Computed values

Task: estimate the r2SCAN+U result for SrCaV(PO4)2 (space group P-1).
Answer: stiffness matrix element C44 51.5 GPa, stiffness matrix element C55 42.6 GPa, stiffness matrix element C66 34.4 GPa, stiffness matrix element C14 17.1 GPa, stiffness matrix element C15 13.0 GPa and stiffness matrix element C16 6.7 GPa

Q: What does r2SCAN meta-GGA give for SrRu(PO4)2 (space group C2/m, no. 12)?
A: The stiffness matrix element C46 is -18.5 GPa.